Q: What does GW (G₀W₀@PBE) give for AlYIn2O6 (P3m1) (at 9 GPa)?
A: The computed electronic band gap is 3.14 eV.